In3NPAs (space group P3m1, trigonal), ε_[0001] = -0.75%, uniaxial | PBE+D3(BJ) | volume 23.2 Å³/atom
Ru2LaKSe6 (space group P4/mmm, tetragonal) | PBE | formation energy -0.59 eV/atom
SiO2 (space group P1, triclinic), (001) in-plane biaxial strain of -1% | Vashishta (force field) | energy relative to the unstrained cell 0.545 meV/atom | mean in-plane stress, positive in tension -0.515 GPa
ZrHfAl4C5 (space group R3m, rhombohedral), ε_[11-20] = +0.75%, uniaxial | PBE | density of states within about 0.4 eV of the Fermi level 0.156 states/eV per atom | energy relative to the unstrained cell 0.668 meV/atom | uniaxial stress, positive in tension 2.447 GPa
ordered Mg0.5Zn0.5O (space group P-1, triclinic) | MACE-MPA-0 (machine-learned potential) | formation energy -2.14 eV/atom
Sc2La2N3F3 (space group Pm, monoclinic) | r2SCAN | volume 15.2 Å³/atom
Fe13Mn3 (space group P4/mmm) | PBE | volume 11.2 Å³/atom
SnZn2O3 (space group C2) | PBEsol | mean distance from the Sn site to its 4 nearest neighbours 2.325 Å